Ga1 Lu3 Mg2 O12 Ti2 (I41/acd, tetragonal) by r²SCAN -> ΔEf -3.32 eV per atom
C2 F21 Hf6 N4 Rb1 (Cm, monoclinic) by r²SCANh -> ΔEf -3.34 eV per atom
Co2 Fe3 Ni1 Si2 (P42/mcm, tetragonal) by r²SCAN -> ΔEf -0.36 eV per atom
CuBe3AlO5 (R3m) by r²SCAN -> ΔEf -2.69 eV per atom
Cs5 K1 O7 Ti2 (P21, monoclinic) by HSE -> theoretical energy band gap 4.92 eV
Ba1 Hf1 K3 Nb6 O21 Rb3 (P1, triclinic) by r²SCAN -> G-modulus 55 GPa, modulus of elasticity 144 GPa
Ca3LaHfTaO9 (P21/c) by r²SCAN -> G-modulus 72 GPa, modulus of elasticity 186 GPa
Ca1 O4 V2 (P21, monoclinic) by r²SCAN+U -> theoretical energy band gap 1.37 eV [experiment: Ca1 O4 V2 (calcium ferrite type, Pnma): optical gap 0.07 eV (polycrystal, onset of interband conductivity, optical conductivity)]
Al3 As4 In1 (P-43m, cubic) by Boltzmann equation in the hybrid HSE06 -> coherence (tunnelling) conductivity normalised to total κL at 300 K (HSE06 + BTE) 1.00 %, max-to-min anisotropy ratio of the phonon thermal conductivity at 300 K from HSE06 BTE calculations 1.00, HSE06-BTE phonon thermal conductivity at 300 K, minimised over all directions 31.31 W/m·K, mean relative phonon linewidth at 300 K (BTE, HSE06) 0.40 %, average lattice thermal conductivity at 300 K from the Boltzmann transport equation (HSE06) 31.31 W/m·K, directionally averaged HSE06 κL at 300 K with 20 nm grains 4.9 W/m·K
Al1 B12 Mg2 Nb3 (P6/mmm, hexagonal), spin-orbit: if heavy by linear response in r²SCAN -> total EPC strength 0.45
Ga1 Nb1 Si1 (Cmcm, orthorhombic) by phonons alone in PBEsol, at 300 K -> electron λ_mfp(300 K) 15.3 nm
As1 Te3 Tl3 (P213, cubic), (310)-oriented surface by r²SCAN+rVV10 (remark: perhaps lowered by a distortion) -> E_surf 0.35 J m⁻²